First-principles data

Rn in P63/mmc by HSE06+D3 → V/N 76.8 Å^3/atom